Calculated properties

1. YPtBi in F-43m, Sb substituting for Bi, 1 in 8: MACE-MPA-0 (machine-learned potential) substitution energy -0.53 eV